Calculated properties

| formula | case | method | remark | Bader atomic charge q(Ti) in the electronic ground state [e] | Bader charge of Ti with the core hole (hole charge included) [e] | initial-state ΔBE(Ti 2p3/2) range across like atoms (max − min) [eV] |
|---|---|---|---|---|---|---|
| bare anatase TiO2(101) | surface Ti atom (bonded to 5 O, and to O of the adsorbate; 0.7 Å below the adsorbate-free surface's top heavy atom; one of 3 alike) beside the adsorbed product of the step Ti(OiPr)4 → Ti(OiPr)3* + OiPr*, coverage 0.86 per nm² | r2SCAN on r2SCAN+rVV10 geometries | the product may have lower forms | 2.30 | 2.09 | 0.29 |